Simulation summary

compound  case  theory  remark  result
gaseous AlMe(OAc)⁺  singlet, cation of: (acetato)(methyl)aluminium  ωB97X-D3(BJ)  -  net Hirshfeld charge on the Al atom 0.92 e; Hirshfeld charge of the methyl ligand 0.01 e; Hirshfeld charge on the acetato ligand 0.07 e
gaseous AlCl2(OiPr)  name: dichloro(isopropoxo)aluminium  ωB97X-D3(BJ)  -  net Hirshfeld charge on the Al atom 0.59 e; per-atom Cl Hirshfeld charge -0.20 e; net Hirshfeld charge on the OiPr ligand -0.19 e
gaseous AlCl2(OtBu)⁺  doublet, cation of: (tert-butoxo)dichloroaluminium  ωB97X-D3(BJ)  -  net Hirshfeld charge on the Al atom 0.65 e; per-atom Cl Hirshfeld charge -0.10 e; q$_{Hirshfeld}$(OtBu) 0.56 e; Hirshfeld spin density on Al 0.02; Hirshfeld spin population on each Cl atom 0.01; Hirshfeld ρ$_{spin}$(OtBu) 0.96
gaseous AlMe(tBu)⁻  singlet, anion of: (tert-butyl)(methyl)aluminium  ωB97X-D3(BJ)  -  net Hirshfeld charge on the Al atom -0.16 e; Hirshfeld charge of the methyl ligand -0.37 e; Hirshfeld charge on the tert-butyl group -0.47 e
gaseous AlHBr⁻  singlet, anion of: bromohydridoaluminium  ωB97X-D3(BJ)  -  net Hirshfeld charge on the Al atom -0.26 e; net Hirshfeld charge on the H atom -0.27 e; net Hirshfeld charge on the Br atom -0.47 e
gaseous AlCl3(NHMe2)⁻  doublet, anion of: trichloro(dimethylamine)aluminium  ωB97X-D3(BJ)  the ion is at best metastable  net Hirshfeld charge on the Al atom 0.12 e; lowest Hirshfeld (stockholder) charge at any one chlorine centre -0.44 e; maximum Cl partial atomic charge (Hirshfeld) -0.36 e; Hirshfeld charge on the dimethylamine ligand 0.08 e; Hirshfeld spin density on Al 0.67; minimum Hirshfeld atomic spin population ρ$_s$(Cl) 0.05
gaseous AlMe(SiMe3)  name: methyl(trimethylsilyl)aluminium  ωB97X-D3(BJ)  -  net Hirshfeld charge on the Al atom 0.25 e; Hirshfeld charge of the methyl ligand -0.19 e; Hirshfeld charge on the trimethylsilyl ligand -0.06 e; Hirshfeld spin density on Al 0.75; Hirshfeld spin population on the methyl ligand 0.08; Hirshfeld spin population on the trimethylsilyl ligand 0.17
gaseous AlMe(OEt)⁺  singlet, cation of: ethoxo(methyl)aluminium  ωB97X-D3(BJ)  -  net Hirshfeld charge on the Al atom 0.99 e; Hirshfeld charge of the methyl ligand 0.06 e; net Hirshfeld charge on the ethoxide ligand -0.05 e